First-principles data

Q: What does GW (G0W0 from r²SCAN) give for tetragonal Bi2CdMgK2 in P-4m2, #115?
A: The calculated band-gap energy is 0.55 eV.

Task: estimate the DFT-r2SCAN result for rhombohedral Zn5Mg2Se7 in R3m, #160 (constrained to the Mg2Zn5S7 lattice).
Answer: calculated band-gap energy 2.69 eV

Q: What does WC give for Sr4As2ClBr in P2/m (+1% biaxial strain in the (100) plane)?
A: The calculated band-gap energy is 1.23 eV.

Task: estimate the DFT-HSE06 result for tetragonal Co4Mn3Ge in I4/mmm, #139.
Answer: calculated band-gap energy 0.00 eV

Q: What does DFT-PBEsol give for tetragonal AgAuMg2 in P4/mmm, #123?
A: The calculated band-gap energy is 0.00 eV.

Q: What does r²SCAN+D3(BJ) give for K2WO2F4 in C2/m?
A: The calculated band-gap energy is 2.86 eV.

Q: What does HISS+SOC give for Ag3SbSe3 in R3c?
A: The calculated band-gap energy is 1.77 eV.

Q: What does r²SCAN+SOC give for SrCu in R-3m?
A: The calculated band-gap energy is 0.00 eV.

Task: estimate the N12-SX result for tetragonal MgBaAsF in P4/nmm, #129.
Answer: calculated band-gap energy 2.00 eV

Task: estimate the r²SCAN50 result for kesterite SnCu2MgSe4.
Answer: calculated band-gap energy 3.92 eV

Task: estimate the DFT-HSE06 result for RuIrGa2 in Fm-3m.
Answer: calculated band-gap energy 0.00 eV

Task: estimate the rev-vdW-DF2 result for orthorhombic KNaRb2H4 in Cmmm, #65.
Answer: calculated band-gap energy 2.43 eV